DFT results

SiO2 [I-42d], Au substituting for Si, 1 in 16
functional: SevenNet-0+D3(BJ) (machine-learned potential)
substitutional energy: 10.90 eV

AgCuZnGeTe$_4$ [No. 82], gallium incorporated on the zinc sublattice, 1 in every 5 substituted
functional: vdW-DF2
remark: doubtful: it includes the strain energy of another functional's geometry
substitutional energy: 0.05 eV

Sc$_{10}$Ge$_3$Te$_3$ [No. 157], aluminum incorporated on the germanium sublattice, 1 in every 9 substituted
functional: DFT-HSE06
substitutional energy: 1.04 eV

V$_2$Mo$_2$Al$_3$ [No. 166], tantalum incorporated on the molybdenum sublattice, 1 in every 8 substituted
functional: mBEEF
remark: doubtful: it includes the strain energy of another functional's geometry
substitutional energy: 0.47 eV

PdIn [Pm-3m], Au substituting for Pd, 1 in 16
functional: r²SCAN-L
remark: doubtful: it includes the strain energy of another functional's geometry
substitutional energy: 0.94 eV

ordered CuIn$_{0.5}$Ga$_{0.5}$O$_2$ [No. 44], sulfur incorporated on the oxygen sublattice (site 4 of 4), 1 in every 16 substituted
functional: DFT-r2SCAN
substitutional energy: 2.75 eV

Pd6Al5 [C2/m], Cu substituting for Pd (13-fold site), 1 in 18
functional: DFT-r2SCAN
substitutional energy: 1.20 eV

stannite-type copper zinc germanium sulfide, cadmium incorporated on the zinc sublattice, 1 in every 5 substituted
functional: DFT-PBEsol
substitutional energy: 0.40 eV

AuIn$_3$SnSb [No. 25], zinc incorporated on the tin sublattice, 1 in every 4 substituted
functional: MACE-MPA-0 (machine-learned potential)
remark: doubtful: it relaxed to a cell whose proportions differ from the given one's by over 8%
substitutional energy: -0.07 eV

β′-Mg$_9$Si$_5$, silver incorporated on the magnesium sublattice (4-fold site), 1 in every 18 substituted
functional: SevenNet-l3i5 (machine-learned potential)
substitutional energy: -0.07 eV

TaNb$_2$N$_3$ [No. 11], carbon incorporated on the nitrogen sublattice (next to 2 Nb and 4 Ta), 1 in every 12 substituted
functional: DFT-PBEsol
substitutional energy: 1.25 eV

hexagonal delafossite YCuO$_2$, ruthenium incorporated on the yttrium sublattice, 1 in every 8 substituted
functional: DFT-r2SCAN
substitutional energy: 8.36 eV